Calculated properties

Calculations on Sr3Sn5 (Cmcm, orthorhombic) with DFT-r2SCAN yield a colour CIELAB (L*) of 80, a colour CIELAB (a*) of -4, a colour CIELAB (b*) of 1 and a colour CIELAB (C*) of 4. With r2SCAN+U, we obtain for FeGaIrO6 (P-31c, trigonal) an electrons per atom (filled shells, Fe 3d) of 5.6, a band centre from the valence band top (filled shells, Fe 3d) of -6.38 eV, an electrons per atom (filled shells, Ga 4s) of 0.5, a band centre from the valence band top (filled shells, Ga 4s) of -6.25 eV, an electrons per atom (filled shells, Ga 4p) of 0.6 and a band centre from the valence band top (filled shells, Ga 4p) of -4.87 eV. Calculations on SrTaIr2Al (I-4m2) with DFT-r2SCAN yield a unscreened plasma energy of free electrons of 3.32 eV, a least unscreened plasma energy over polarisations of 3.22 eV, a lowest plasmon of 15.03 eV, a sunlight absorbed by an opaque piece of 48 %, a daylight through a 10 nm film of 28 % and a width of hyperbolic range of 0.00 eV. Calculations on double perovskite Ca2ScNbO6 with DFT-r2SCAN yield a bulk over shear modulus of 1.74, a longitudinal sound speed of 8.29 km/s, a transverse sound speed of 4.73 km/s, a mean sound speed of 5.25 km/s, a Debye temperature of 680 K and a minimum lattice thermal conductivity of 1.9 W/(m K). With DFT-r2SCAN, we obtain for LaHgSi (Cmcm, orthorhombic) a width of hyperbolic range of 0.00 eV and a mean interband ε2 from 800 to 2500 nm of 29. Calculations on CuV3O8 (P-1, triclinic) with DFT-r2SCAN yield a bulk modulus of 58 GPa. With DFT-r2SCAN, we obtain for Ca2Zn3In (Fmmm) a states at the Fermi level per eV per atom of its element (Ca 3d) of 0.58, a states at the Fermi level per eV per atom of its element (Zn 3d) of 0.007, a states at the Fermi level per eV per atom of its element (In 5s) of 0.024 and a states at the Fermi level per eV per atom of its element (In 5p) of 0.74. Calculations on Ni4InSe8 (F-43m) with DFT-r2SCAN yield a formation energy of -0.3 eV per atom.